DFT results

BaCuO₆I (space group P312) | DFT-r2SCAN | volume: 14.9 Å^3/atom
AuCu3Sn4 (space group P-3m1), -0.5% uniaxial strain along [11-20] | DFT-PBEsol | computed Eg: 0.00 eV
Ge2Si2C (space group Imm2) | TM (remark: doubtful: it includes the strain energy of another functional's geometry) | ΔEf: 0.36 eV atom⁻¹
Zn6SnS3Se4 (space group Cm) | DFT (LDA) (remark: doubtful) | average electron effective mass: 0.40 m_0